First-principles data

near-interface oxygen vacancy in a-HfO2/a-In2O3 (6.5 Å deep in the a-In2O3 layer measured from interface 2, bonded to 4 In) was studied in DFT-r2SCAN (remark: one site in one model; not converged with the cell's size; a lower structure may be missing; the same calculation in HSE06 missed its lab check), where its effective correlation energy U (charge +1) equals -0.84 eV.

The band of the O-H stretch of OH bonded to two Zn (the higher in wavenumber of 2 such; one mode per cell) on OH-terminated amorphous InGaZnO4 (6.9 OH nm⁻²) (in-plane cell area of 1.2 nm²) was studied in DFT-PBEsol (remark: not checked against measurements; one small patch, and a learned potential made the glass), where its infrared intensity (per cell, field normal to the surface) equals 14 km/mol.

Within HSE06 on r2SCAN+rVV10 geometries, t-phase Hf0.5Zr0.5O2 (P42/nmc) with 6.25% Y (cation-site basis) and 1.56% compensating O vacancies (O-site basis) (zero pressure, one Hf15Zr15Y2O63 SQS) (remark: the same calculation in r2SCAN+rVV10 missed its lab check) is found to have an energy relative to the polar Pca21 phase of 22.7 meV per formula unit.

Within DFT-HSE06, a Ge dangling bond (backed by three Si) with added H near the interface of SiO2 on relaxed Si0.75Ge0.25(001) (d_int = 0.6 Å (in Si0.75Ge0.25, from interface #2)) (remark: one site in one model; shallow levels aren't counted; a lower structure may be missing) is found to have a stable charge across the gap of Si0.75Ge0.25 of 0.00 e.